First-principles data

GGA-PBEsol predicts that Hf3 O8 Ti1 (#71) (-3% [100] uniaxial strain) has a longest Ti bond length in the first coordination shell of 2.020 angstrom and a mean strain normal to the load axis of 0.975 %.
DFT-LDA predicts that Ge3 Se3 Sn1 Te1 (#6) has a V/N of 24.0 Å3/atom.